DFT results

Crystal	Symmetry	Functional	Stiffness coefficient c24 [GPa]	Stiffness coefficient c25 [GPa]	Stiffness coefficient c26 [GPa]	Stiffness coefficient c34 [GPa]	Stiffness coefficient c35 [GPa]	Stiffness coefficient c36 [GPa]
MnPd4Au7	P-1	r²SCAN	0.2	-14.0	0.7	0.9	-3.2	-1.2